DFT results

Crystal & Space group & Case & Functional & Remark & Surface energy [J/m²] \\
\hline
AuScS$_2$(01$\bar{1}$2) surface & R$\bar{3}$m, No. 166 & - & r2SCAN meta-GGA & - & 0.4 \\
Be$_2$Si$_3$O$_8$(20$\bar{1}$) surface & C2, No. 5 & - & r2SCAN meta-GGA & may be polar & 2.2 \\
BaPd$_3$Sb$_4$(113) surface & Cmcm, No. 63 & - & r2SCAN meta-GGA & perhaps lowered by a distortion & 0.5 \\
LiCl & P63mc & (10-10) surface & r2SCAN meta-GGA & - & 0.2 \\
MoTc2C2 & P63/mmc & (10-12) surface & r2SCAN meta-GGA & - & 3.3 \\
K$_2$Ba$_2$TeO$_6$(110) surface & C2/c, No. 15 & - & r2SCAN meta-GGA & - & 0.7 \\
TbAl$_2$Ge$_2$(01$\bar{1}$2) surface & P$\bar{3}$m1, No. 164 & - & r2SCAN meta-GGA & - & 0.7 \\
La$_2$MgO$_4$(100) surface & Pbam, No. 55 & - & r2SCAN meta-GGA & - & 0.7 \\
Mn2GeSi & P21 & (011) surface & r2SCAN meta-GGA & - & 1.3 \\
PtGe2 & Fm-3m & (211) surface & r2SCAN meta-GGA & - & 0.8 \\
MgMnGe3O8 & P63mc & (0001) surface & r2SCAN+U & may be polar & 0.9 \\
K$_2$SnSi$_3$O$_9$·H$_2$O(010) surface & P2$_1$2$_1$2$_1$, No. 19 & - & r2SCAN meta-GGA & - & 0.8 \\
BaSr$_2$SbN(11$\bar{2}$3) surface & P6$_3$/mmc, No. 194 & - & r2SCAN meta-GGA & may be polar & 0.8 \\
alpha-krypton difluoride(211) surface & I4/mmm, No. 139 & - & r2SCAN+rVV10 & - & 0.2 \\
zirconium nickel tin half-Heusler(100) surface & - & non-spin-polarized & r2SCAN meta-GGA & - & 2.0 \\
YbW$_4$C$_4$(110) surface & I4/m, No. 87 & - & r2SCAN meta-GGA & - & 2.2 \\
SnTe$_3$(102) surface & P4/mmm, No. 123 & - & r2SCAN+rVV10 & perhaps lowered by a distortion & 0.3 \\
Rb$_2$Na$_2$Sn$_2$Sb$_2$BrCl(11$\bar{2}$0) surface & R3m, No. 160 & - & r2SCAN+rVV10 & - & 0.5 \\
BeWN$_2$(20$\bar{2}$1) surface & P6$_3$mc, No. 186 & - & r2SCAN+rVV10 & may be polar & 3.0 \\
Cu$_2$Se$_3$(111) surface & Fdd2, No. 43 & - & r2SCAN+rVV10 & - & 0.2 \\
molybdenum monoboride(102) surface & Pnma, No. 62 & - & r2SCAN meta-GGA & - & 2.7 \\
CdZnSbAs(110) surface & P2$_1$/c, No. 14 & - & r2SCAN meta-GGA & perhaps lowered by a distortion & 0.5 \\
PbTa2O6 & R-3m & (10-14) surface & r2SCAN meta-GGA & - & 1.0 \\
CsSb$_2$O$_6$(311) surface & Fd$\bar{3}$m, No. 227 & - & r2SCAN+rVV10 & - & 0.6 \\
NbI3 & Pmmn & (011) surface & r2SCAN+rVV10 & - & 0.1 \\
CsSrAsSe$_4$(001) surface & P2$_1$, No. 4 & - & r2SCAN+rVV10 & - & 0.2 \\
TiIrPt$_6$BeSi(001) surface & I4mm, No. 107 & - & r2SCAN meta-GGA & - & 1.8 \\
PtGa(110) surface & P2$_1$3, No. 198 & - & r2SCAN meta-GGA & - & 1.3 \\
CaNi$_5$O$_{10}$(011) surface & C2/m, No. 12 & - & r2SCAN meta-GGA & - & 1.1 \\
Sr$_2$Br$_3$F$_{13}$(1$\bar{1}$0) surface & P$\bar{1}$, No. 2 & - & r2SCAN meta-GGA & - & 0.1 \\
ReTc2Si & P4/mmm & (102) surface & r2SCAN meta-GGA & - & 2.4 \\
cubic perovskite barium ruthenate(310) surface & Pm$\bar{3}$m, No. 221 & - & r2SCAN meta-GGA & - & 1.2 \\